Simulation summary

## Ni6Sc2C [Fm-3m]
r2SCAN results
interband ε2 (3 eV): 15
interband ε2 (5 eV): 10

## Au4MgCa [C2/m]
r2SCAN results
interband ε2 (3 eV): 5.3
interband ε2 (5 eV): 5.3

## RhRuCa2Si2 [P-4m2]
r2SCAN results
interband ε2 (3 eV): 8.5
interband ε2 (5 eV): 6.5

## Sn2ZnTb [P4/nmm]
r2SCAN results
interband ε2 (3 eV): 19
interband ε2 (5 eV): 6.9

## ordered Y2PSe0.75S0.25 [R-3m]
r2SCAN results
interband ε2 (3 eV): 5.1
interband ε2 (5 eV): 7.6

## Ni3Fe2La [P6/mmm]
r2SCAN results
interband ε2 (0.5 eV): 52
interband ε2 (0.75 eV): 70
interband ε2 (1 eV): 48
interband ε2 (1.25 eV): 33
interband ε2 (1.5 eV): 25
interband ε2 (2 eV): 24

## Sc3SnN [Pm-3m]
r2SCAN results
interband ε2 (0.5 eV): 0.48
interband ε2 (0.75 eV): 4.3
interband ε2 (1 eV): 24
interband ε2 (1.25 eV): 32
interband ε2 (1.5 eV): 19
interband ε2 (2 eV): 7.8

## CrSi2-type Sn2Hf
r2SCAN results
interband ε2 (0.5 eV): 45
interband ε2 (0.75 eV): 26
interband ε2 (1 eV): 34
interband ε2 (1.25 eV): 28
interband ε2 (1.5 eV): 29
interband ε2 (2 eV): 25

## Al2GaZn9 [P4/mmm]
r2SCAN results
interband ε2 (3 eV): 12
interband ε2 (5 eV): 1.5

## Fe2ThGe2 [I4/mmm]
r2SCAN results
interband ε2 (0.5 eV): 51
interband ε2 (0.75 eV): 38
interband ε2 (1 eV): 32
interband ε2 (1.25 eV): 24
interband ε2 (1.5 eV): 22
interband ε2 (2 eV): 21

## PdNi2Si [Cmcm]
r2SCAN results
interband ε2 (0.5 eV): 58
interband ε2 (0.75 eV): 41
interband ε2 (1 eV): 29
interband ε2 (1.25 eV): 23
interband ε2 (1.5 eV): 23
interband ε2 (2 eV): 18

## AlNi6Nb [P4/mmm]
r2SCAN results
interband ε2 (3 eV): 18
interband ε2 (5 eV): 7.5